| crystal | symmetry | system | functional | remark | result |
|---|---|---|---|---|---|
| BN | F-43m | interstitial N, charge 0, spin 1/2, about D2 symmetry, nucleus: B with 4 N at 1.56 to 1.59 Å, 2.84 Å from the atom with the most spin, mean of 4 alike | PBEsol on HSE06 geometries | - | a$_{iso}$(¹¹B) 0.96 MHz; dipolar hyperfine coupling T of ¹¹B (A∥ = a$_{iso}$ + 2T) 0.79 MHz; ¹¹B quadrupolar coupling constant C$_{Q}$ -0.10 MHz; integrated spin magnetization in the atom's Voronoi volume 0.000 electrons |
| 4H-silicon carbide | - | O–B defect pair ($\mathrm{O_{i}}$–$\mathrm{B_{C}}$), 4H polytype, charge 0, spin 1/2, on the hexagonal site of C, about Cs symmetry, nucleus: B with 1 O at 1.40 Å and 3 Si at 1.89 to 2.09 Å, part of the defect and with the most spin | HSE06 hybrid DFT | this charge is never the stable one; in a test radical the isotropic part was over 25% off the all-electron value | a$_{iso}$(¹¹B) 26.0 MHz; dipolar hyperfine coupling T of ¹¹B (A∥ = a$_{iso}$ + 2T) 30.0 MHz |
| alpha-quartz SiO2 | P3221 | As on Si's site next to B on Si's site, charge -1, spin 1/2, about C1 symmetry, nucleus: B with 4 O at 1.45 to 1.49 Å, part of the defect, 2.9 Å from the atom with the most spin | r²SCAN on HSE06 geometries | this charge is never the stable one; in a test radical the isotropic part was over 25% off the all-electron value | a$_{iso}$(¹¹B) -8.77 MHz; dipolar hyperfine coupling T of ¹¹B (A∥ = a$_{iso}$ + 2T) 1.73 MHz |